Computed values

vacancy-compensated Mg-doped Pca2₁ HfO2, Mg on 3.12% of cation sites and vacancies on 1.56% of O sites, Hf31MgO63 SQS supercell, one configuration, matched to the polar phase's (111) plane at +1% biaxial strain, own lowest-energy orientation; r2SCAN+rVV10; effective coordination of Mg atoms: 5.5; mean bond length of magnesium atoms: 2.115 Å; effective coordination of Hf atoms: 6.7; mean bond length of hafnium atoms: 2.134 Å; effective coordination of O atoms: 3.4; mean bond length of oxygen atoms: 2.133 Å
the gas-phase reaction SiH2I2 + H2O → SiHI2(OH) + H2; PBE0-D3(BJ) (remark: not checked against measurements; the barrier from the reactants' complex may be much higher); Δ‡H (one step, 298 K, from separated reactants): 125.0 kJ/mol; entropic term ΔS‡ of the one-step barrier at 298 K and 1 bar, measured from separated reactants: -143 J/(mol K)
oxygen vacancy (V_O) close to the interface between amorphous Al2O3 and amorphous In3GaZn2O8, at a depth of 0.4 Å in amorphous Al2O3 from interface 2; TASK (remark: one site in one model; one charge is only metastable; a nearby site is lower; a lower state of another sort isn't counted; includes a wider rearrangement of the stack; a lower structure may be missing; the same calculation in HSE06 missed its lab check); Et − Ev (+2/+1), a-In3GaZn2O8: 2.53 eV
bare Si(100), with buckled dimers (p(2×2)), reaction Ti(NMe2)4 → Ti(NMe2)3* + NMe2* (dissociative adsorption), 1.18 nm² simulation cell; rev-vdW-DF2//r2SCAN+rVV10 (remark: not checked against measurements); adsorption energy before reaction (negative if bound): -3.06 eV; overall reaction energy, from the separated reactants to the product: -3.39 eV; reaction energy at the most stable site found, from separated reactants to product: -3.50 eV
SiH3Cl over Ir(111) partly covered by a (2×2) O adlayer of one-quarter monolayer in fcc threefold hollows, molecular adsorption, coverage 0.98 nm⁻²; vdW-DF2 (remark: not checked against measurements; at best metastable, as a reacted form is lower in r2SCAN+rVV10); adsorbate binding energy Eb (more negative = stronger binding): -0.40 eV
H-free amorphous silicon oxycarbide with 9 at.% C (Si42C10O64 model), reaction Si-O + H2O → Si-OH + H-O of one molecule with one Si-O bond, one bond selected for low ETS, r = 1.67 Å, CN(attacked Si) = 4 O, CN(leaving O) = 2 Si, θ(Si–O–Si) = 133°; r2SCAN+rVV10 (remark: this method missed its lab check on reaction energies; the glass is a bond-switching model); reaction energy ΔE referenced to the isolated molecule and the bare glass, negative if favorable: -1.63 eV
4H-SiC, interstitial oxygen atom paired with a nitrogen atom occupying a carbon lattice site, 4H polytype, charge 0, spin 1/2, on the quasi-cubic site of C, about Cs symmetry, nucleus: C with 4 Si at 1.88 to 1.91 Å, 3.51 Å from the atom with the most spin, mean of 2 alike; hybrid DFT (HSE06) (remark: this charge is never the stable one); isotropic ¹³C hyperfine coupling constant: 18.1 MHz; axial component b of the carbon-13 hyperfine tensor (A∥ = a + 2b): 0.26 MHz; Voronoi spin population of the atom: 0.004 electrons; integrated s spin density inside the atomic PAW sphere: 0.003 electrons
Al + Tc system (two neutral atoms in free space), interaction energy as a fraction of the bare internuclear repulsion, lowest state identified; scalar-relativistic r2SCAN (remark: not checked against measurements; r2SCAN's free Tc atom has a configuration that isn't the lowest in CCSD(T)); interatomic screening function at 1.5 Å separation: 0.00178; interatomic screening function at 1.6 Å separation: 0.00104; interatomic screening function at 1.8 Å separation: 9.58e-05; interatomic screening function at 2 Å separation: -0.000404; interatomic screening function at 2.2 Å separation: -0.000630
metathesis reaction MoO2I2 + Al(CH3)3 → MoO2(CH3)I + Al(CH3)2I in the gas phase; ωB97X-D3(BJ); activation entropy at 298 K and 1 bar relative to the separated reactants on the singlet surface: -190.9 J/(mol K); zero-point energy correction to the activation enthalpy from separated reactants (singlet pathway): 5.7 kJ/mol
gaseous bis(acetylacetonato)zinc (Zn(acac)2), C atom (bonded to 3 H and C; one of 4 alike), single molecule in vacuum; r2SCAN+rVV10; bond distance R(C–H): 1.09 Å; interatomic distance between bonded C atoms: 1.50 Å
wurtzite-type AlN with calcium substituted on 8.33% and silicon on 8.33% of the cation sites, (0001) film, +2% biaxial strain, one Al40Ca4Si4N48 SQS, lowest-barrier unconstrained switching path found, 48 f.u.; HSE06 on r2SCAN+rVV10 geometries (remark: not checked against measurements); activation barrier for ferroelectric switching: 70.7 meV per formula unit
B2 RuAl [Pm-3m, cubic]; r2SCAN + SOC (remark: not checked against measurements); total Fermi surface area, summed over both spins: 53.5 Å⁻²; average carrier speed at the Fermi level: 7.22 ×10⁵ m/s; DOS at EF: 0.765 states/(eV atom)
cubic Al3Sc [Pm-3m, cubic], vacant scandium site; DFT (r2SCAN); ΔV_rel, 108-site supercell: -6.2 Å3
Re(0001) whose terrace holds 1.0 Cl atoms per nm², etch step *Re + *Cl → ReCl(g) (the Re is an adatom, and takes Cl from the terrace), in-plane supercell area: 1.05 nm2; rev-vdW-DF2//r2SCAN+rVV10 (remark: not checked against measurements); reaction energy with the adsorbed products as the final state: -0.24 eV
α-Al2O3 [R-3c, rhombohedral], niobium atom occupying an aluminum lattice site, defect charge +2, conc. 1E20 cm-3, w/o free-carrier scattering, directional avg.; PBEsol (partly with r2SCAN force constants) + T-matrix and Boltzmann transport (remark: the same calculation in r2SCAN missed its lab check on dopants that give free carriers; may not be converged in the phonon mesh); lattice thermal conductivity κL at room temperature in the mass-only approximation for defect scattering: 29.7 W/m-K
bixbyite In2O3, chromium atom occupying an indium lattice site, at the 24d position, 6 × O at ⟨d⟩ = 2.19 Å; DFT (r2SCAN) (remark: this charge state isn't settled); nearest-neighbor Cr-O distance (charge state +3): 1.74 Å; off-center displacement of Cr (charge state +3): 0.17 Å; nearest-neighbor Cr-O distance (charge state +2): 1.78 Å; off-center displacement of Cr (charge state +2): 0.09 Å; nearest-neighbor Cr-O distance (charge state +1): 1.91 Å; off-center displacement of Cr (charge state +1): 0.02 Å
unsupported 8-cation-layer (101) slab cleaved from ferroelectric o-Hf0.5Zr0.5O2 (Pca21), [001] polar axis, Hf and Zr on alternating atomic planes, coverage per 37 Å² of 2 OH⁻ (positive face) and 2 H⁺ (negative face); r2SCAN+rVV10 (remark: not checked against measurements; includes the effect of the field from its faces' net charge; it may have no barrier to the lower form; only metastable); surface excess energy per unit area relative to the parent crystal and gaseous H2O at 0 K, averaged over both sides: 1.321 J/m2; formation energy relative to monoclinic P21/c bulk and gas-phase H2O at 0 K: 417.9 meV per cation; reaction energy relative to the bare film per pair of charges added to the surfaces, with uptake of H2O (negative if favorable): -2.036 eV; relative energy (vs. this slab's lowest-energy structure found): 42 meV per cation
amorphous indium gallium zinc oxide (In:Ga:Zn = 3:2:1 in atomic ratio) with interstitial hydrogen, independent structural model 8 with 174 atoms; HISS + transition-state theory with r2SCAN prefactors (remark: a learned potential made the glass; the activation energy is too high, to judge by measurements); log D (base 10, D in cm²/s) for the +1 charge state at 100 °C: -16.5; log D (base 10, D in cm²/s) for the +1 charge state at 200 °C: -13.4; log D (base 10, D in cm²/s) for the +1 charge state at 300 °C: -11.4; log D (base 10, D in cm²/s) for the +1 charge state at 400 °C: -10.1
cubic Pt [Fm-3m, cubic], free-standing 0.9 nm thick (111) film, 4-atomic-layer-thick film; r2SCAN on rescaled PBEsol geometries; DOS at EF: 2.29 states/(eV atom)
gaseous V(SH)2, name: bis(sulfanyl)vanadium; ωB97M-V//ωB97X-D3(BJ) (remark: spin-contaminated); V 3d contribution to the hole orbital after ionisation without geometry relaxation: 76 %; V 4s contribution to the hole orbital after ionisation without geometry relaxation: 17 %; S 3p contribution to the hole orbital after ionisation without geometry relaxation: 6 %; root-mean-square (RMS) radius of the orbital from which the electron is removed in vertical ionization: 1.2 Å
a-InZnO (In:Zn = 5:1), O atom (neighbours In at 2.09 Å (which has 6 O), In at 2.11 Å (6 O), In at 2.19 Å (5 O); 3.45 Å from the defect) at an O vacancy (charge 0; the missing O was bonded to 4 In; nearest metals In at 2.1 Å, In at 2.2 Å, In at 2.6 Å, In at 2.7 Å and Zn at 3.3 Å); HSE06 on r2SCAN geometries (remark: such values missed their lab check; a learned potential made the glass; the structure isn't a minimum in HSE06); ¹⁷O NMR quadrupolar coupling parameter C_Q: 5.46 MHz; EFG asymmetry parameter η: 0.69
reaction H2* + Br* → HBr* + H* on Si-terminated tetragonal MoSi2(112); RPBE//rev-vdW-DF2; activation energy relative to the separately adsorbed reactants: 1.13 eV
a-GaZnO (Ga:Zn = 1:5), O atom (bonded to 1 Ga and 3 Zn; 3.86 Å from the defect) at an O vacancy holding two H (charge +2; as one H on metal and a hydroxyl; the missing O was bonded to 4 Zn; nearest metals Zn at 2.1 Å, Zn at 2.2 Å, Zn at 2.3 Å, Zn at 2.8 Å and Zn at 3.7 Å); DFT (r2SCAN) (remark: not checked against measurements; a learned potential made the glass; without the cell's charged background, about 0.2 eV higher per unit of positive charge; with the core hole its sign may differ); initial-state O 1s core-level shift (CLS) from the mean O binding energy in the defect-free film: 0.47 eV; ΔEB(O 1s, initial state) with respect to the same site in the defect-free cell: 0.20 eV
aqueous [OsO4(OH)2]²⁻, distorted octahedral, singlet; B3LYP-D4/C-PCM with no outer waters; r(O–H) for the most positive H: 0.968 Å; zero-point vibrational energy: 100.4 kJ/mol; number of atoms directly bonded to the osmium atom: 6